Calculated properties

Task: estimate the RPBE result for a vacancy of Ir in fcc Ir [Fm-3m] (in the lowest form on its migration path) (remark: the same calculation in PBEsol missed its lab check).
Answer: defect relaxation volume -5.5 Å^3

Q: What does HSE06 give for Cr on Al's site in wurtzite AlN [P63mc] (in its lowest form at each charge) (remark: not checked against measurements)?
A: The V_rel (q = 0) is 2.8 Å^3, the biaxial strain coefficient of the formation energy, (001) plane, tensile strain positive, charge state q = 0 is -104 meV/%, the strain derivative of the defect formation energy for uniaxial stress along [100] (tensile strain positive), charge state 0, minimum over defect orientations is -65 meV/% and the highest slope of formation energy vs. tensile strain among defect orientations, uniaxial stress along [100], charge 0 is -23 meV/%.

Task: estimate the PBEsol result for the point defect Ti_{Ni} in CaF2-type nickel disilicide (remark: not checked against measurements).
Answer: defect relaxation volume 10.7 Å^3, strain derivative of the formation energy under tensile biaxial strain in the (001) plane -61 meV/% and formation energy change per unit tensile strain under [100] uniaxial stress -18 meV/%

Q: What does r2SCAN give for the point defect Vac_{Ga} in CuAu-I ordered In₀.₅Ga₀.₅As (ordered alloy, ground-state structure in each charge state) (remark: the spin is unsure; not checked against measurements)?
A: The defect relaxation volume in charge state -1 at E_F = E_VBM is -13.9 Å^3, the relaxation volume in charge state -1 with the Fermi level at the conduction band minimum is -29.3 Å^3, the rate of change of the formation energy with equibiaxial tensile strain in (001), charge -1, Fermi level at the top of the valence band is 48 meV/%, the strain coefficient of the formation energy (tension positive) for uniaxial loading along [100] of the tetragonal cell with free lateral relaxation, most negative or least positive over orientations, charge -1, Fermi level at E_V is -1 meV/% and the upper limit over orientations of the formation energy vs. tensile strain slope, [100] uniaxial stress in the tetragonal setting, charge -1, Fermi energy at the valence band edge is 49 meV/%.

Task: estimate the RPBE result for the point defect Zn_{Ru} in ruthenium metal (remark: the same calculation in PBEsol missed its lab check).
Answer: defect relaxation volume 0.7 Å^3, strain derivative of the formation energy under tensile biaxial strain in the (001) plane 7 meV/% and formation energy change per unit tensile strain under [100] uniaxial stress 3 meV/%

Q: What does r2SCAN give for the Te vacancy at the intrinsic stacking fault on (111) in cubic zinc telluride [No. 216] (defect charge of 0)?
A: The V_rel (far from the fault) is -13.7 Å^3.

Task: estimate the r2SCAN result for F on O's site next to Si on Hf's site in HfO2 [Pca21] (in its lowest form at each charge) (remark: not checked against measurements).
Answer: defect relaxation volume in charge state +1 at E_F = E_VBM 4.5 Å^3, relaxation volume in charge state +1 with the Fermi level at the conduction band minimum 6.3 Å^3, rate of change of the formation energy with equibiaxial tensile strain in (001), charge +1, Fermi level at the top of the valence band -88 meV/% and first derivative of the defect formation energy with respect to tensile strain, [100] uniaxial stress, q = +1, Fermi level pinned at the top of the valence band -73 meV/%

Q: What does r2SCAN give for P on Ag's site in Ag [Fm-3m] (remark: the same calculation in PBEsol missed its lab check)?
A: The defect relaxation volume is -1.4 Å^3, the strain derivative of the formation energy under tensile biaxial strain in the (111) plane is 10 meV/% and the formation energy change per unit tensile strain under [100] uniaxial stress is 1 meV/%.

Task: estimate the DD-r²SCAN result for the Hᵢ–B_{Si} complex in elemental silicon (minimum-energy configuration at every charge state).
Answer: V_rel (q = 0) -6.9 Å^3, biaxial strain coefficient of the formation energy, (001) plane, tensile strain positive, charge state q = 0 54 meV/%, strain derivative of the defect formation energy for uniaxial stress along [110] (tensile strain positive), charge state 0, minimum over defect orientations 4 meV/% and highest slope of formation energy vs. tensile strain among defect orientations, uniaxial stress along [110], charge 0 46 meV/%

Task: estimate the DD-r²SCAN result for Au on Si's site in 4H-SiC [P63mc] (in its lowest form at each charge) (remark: not checked against measurements).
Answer: defect relaxation volume in charge state +1 at E_F = E_VBM 8.2 Å^3, relaxation volume in charge state +1 with the Fermi level at the conduction band minimum 8.7 Å^3, rate of change of the formation energy with equibiaxial tensile strain in (001), charge +1, Fermi level at the top of the valence band -218 meV/%, rate of change of the formation energy with uniaxial-stress tensile strain along [100], q = +1, Fermi energy at the valence band edge, lowest value over orientations -132 meV/% and upper limit over orientations of the formation energy vs. tensile strain slope, uniaxial stress along [100], charge +1, Fermi energy at the valence band edge -64 meV/%

Q: What does HSE06 give for the Fᵢ–Mg_{Ga} complex in gallium(III) nitride (minimum-energy configuration at every charge state) (remark: not checked against measurements)?
A: The defect relaxation volume in charge state -1 at E_F = E_VBM is 12.3 Å^3, the relaxation volume in charge state -1 with the Fermi level at the conduction band minimum is 6.2 Å^3, the rate of change of the formation energy with equibiaxial tensile strain in (001), charge -1, Fermi level at the top of the valence band is -178 meV/%, the rate of change of the formation energy with uniaxial-stress tensile strain along [100], q = -1, Fermi energy at the valence band edge, lowest value over orientations is -73 meV/% and the upper limit over orientations of the formation energy vs. tensile strain slope, uniaxial stress along [100], charge -1, Fermi energy at the valence band edge is -54 meV/%.

Q: What does HSE06 give for Sn on Ga's site next to a vacancy of O in InGaZnO4 [P2/m] (with its cations ordered, in its lowest form at each charge) (remark: the pair may not be bound; not checked against measurements)?
A: The defect relaxation volume in charge state +3 at E_F = E_VBM is 22.0 Å^3, the relaxation volume in charge state +3 with the Fermi level at the conduction band minimum is 33.1 Å^3, the rate of change of the formation energy with equibiaxial tensile strain in (001), charge +3, Fermi level at the top of the valence band is 142 meV/% and the first derivative of the defect formation energy with respect to tensile strain, [100] uniaxial stress, q = +3, Fermi level pinned at the top of the valence band is 0 meV/%.

Q: What does HSE06 give for the Hᵢ–B_{C} complex in diamond (carbon) (minimum-energy configuration at every charge state)?
A: The V_rel (q = 0) is 4.2 Å^3, the min. slope of formation energy vs. (001) biaxial tensile strain across orientational variants of the defect, charge 0 is -228 meV/%, the max. slope of formation energy vs. (001) biaxial tensile strain across orientational variants of the defect, charge 0 is -196 meV/%, the strain derivative of the defect formation energy for uniaxial stress along [110] (tensile strain positive), charge state 0, minimum over defect orientations is -138 meV/% and the highest slope of formation energy vs. tensile strain among defect orientations, uniaxial stress along [110], charge 0 is -88 meV/%.

Task: estimate the RPBE result for the point defect Sn_{Au} in gold (remark: the same calculation in PBEsol missed its lab check).
Answer: defect relaxation volume 5.7 Å^3, strain derivative of the formation energy under tensile biaxial strain in the (111) plane -25 meV/% and formation energy change per unit tensile strain under [100] uniaxial stress -3 meV/%

Task: estimate the r2SCAN result for the point defect Ta_{Al} in cubic scandium trialuminide [No. 221].
Answer: defect relaxation volume (216-site supercell) 7.1 Å^3, separation between the defect atom and its nearest Al neighbour 2.82 angstrom and Bader charge of the Ta defect atom -0.73 e

Task: estimate the r2SCAN result for B on Si's site in alpha-quartz SiO2 [P3221] (in its lowest form at each charge) (remark: not checked against measurements).
Answer: defect relaxation volume in charge state -1 at E_F = E_VBM -13.7 Å^3, relaxation volume in charge state -1 with the Fermi level at the conduction band minimum -28.6 Å^3, rate of change of the formation energy with equibiaxial tensile strain in (001), charge -1, Fermi level at the top of the valence band 46 meV/%, rate of change of the formation energy with uniaxial-stress tensile strain along [100], q = -1, Fermi energy at the valence band edge, lowest value over orientations 1 meV/% and upper limit over orientations of the formation energy vs. tensile strain slope, uniaxial stress along [100], charge -1, Fermi energy at the valence band edge 28 meV/%